We ran r2SCAN meta-GGA on Bi_Na^{0} (site 1 of 2) in Na2BiInSe4 (P2/m) (32 atoms per supercell, pure elements as reference) and found that its formation energy is 2.90 eV.

When a neutral As vacancy (site 5 of 8) in Ga3Al5As8 (Pm) (64-atom cell, from the pure elements) is calculated with OFR2 (remark: doubtful: it includes the strain energy of another functional's geometry), the formation energy is 4.13 eV.

When H_i^{0} in Cd4SnGeO8 (C2/m) (28 atoms per supercell, pure elements as reference) is calculated with r2SCAN meta-GGA, the formation energy is 0.34 eV.

We ran PET-MAD-S 1.6 (machine-learned potential) on V_Zn^{0} in Cd2HgZnS4 (P-4m2) (32 atoms per supercell, pure elements as reference) and found that its formation energy is 4.25 eV.

We ran AM05 on Ga_Y^{0} in Y2IrNi3Ga4 (P-4m2) (30 atoms per supercell, pure elements as reference) (remark: doubtful: it includes the strain energy of another functional's geometry) and found that its formation energy is 2.92 eV.

When a neutral C vacancy (site 2 of 6) in TiMoSiC3 (P3m1) (48-atom cell, from the pure elements) is calculated with r²SCAN+SOC (remark: doubtful: it includes the strain energy of another functional's geometry), the formation energy is -0.23 eV.

When Al_Ni^{0} in Ni2Cu5Al (Pbam) (32 atoms per supercell, pure elements as reference) is calculated with SevenNet-0 (machine-learned potential), the formation energy is -0.38 eV.

When Si_Pt^{0} (site 1 of 2) in ScHfPt4Si2 (Amm2) (32 atoms per supercell, pure elements as reference) is calculated with r2SCAN meta-GGA, the formation energy is 2.14 eV.